GGA-PBE gives Li1 Mg2 Si1(311) surface in Fm-3m a surface energy of 0.08 J/m2.
r2SCAN+rVV10 predicts that Ag3 Cs1 Mg1 Te3(012) surface in Pmm2 has a surface energy of 0.34 J/m2.
r2SCAN+rVV10 gives Br1 Ni1 Y2(100) surface in Pnma a surface energy of 0.36 J/m2.
r²SCAN gives Ir1 Pt5 Sn2(114) surface in I4mm a surface energy of 1.20 J/m2.
GGA-PBE predicts that Cs1 La3 Sb1 Te1(001) surface in Immm has a surface energy of 0.09 J/m2.
r2SCAN+rVV10 gives Au1 Ge1 Th1(10-12) surface in P6_3/mmc a surface energy of 1.27 J/m2.
r²SCAN gives Pt1 Y1(211) surface in Pm-3m a surface energy of 1.20 J/m2.
r²SCAN gives Ba1 Mg1 O5 Y2(013) surface in Immm a surface energy of 1.10 J/m2.